Calculated properties

Within DFT-HSE06, Si on Hf's site next to interstitial O in monoclinic HfO2 [P21/c] (charge +1, spin 1/2, about C1 symmetry, nucleus: Hf with 8 O at 2.03 to 2.68 Å, 2.68 Å from the atom with the most spin) (remark: the isotropic part lacks core polarization) is found to have a hafnium-177 hyperfine interaction tensor eigenvalue closest to zero of -4.51 MHz, an intermediate-magnitude principal value of the ¹⁷⁷Hf hyperfine tensor of -4.80 MHz and a largest-magnitude principal value of the ¹⁷⁷Hf hyperfine tensor of -5.41 MHz.